1. Ta5S8 (P63/mmc): r2SCAN meta-GGA mean vibrational wavenumber of the Ta sublattice 149 cm^-1, mean vibrational wavenumber of the S sublattice 312 cm^-1
2. Bi2Te2O7 (C2/m), p-type conduction: HSE06 + SOC Seebeck coefficient at 900 K and a carrier concentration of 1e+18 cm⁻³ 745 μV/K, Seebeck coefficient at 900 K and a carrier concentration of 1e+19 cm⁻³ 547 μV/K, Seebeck coefficient at 900 K and a carrier concentration of 1e+20 cm⁻³ 349 μV/K, Seebeck coefficient at 900 K and a carrier concentration of 1e+21 cm⁻³ 152 μV/K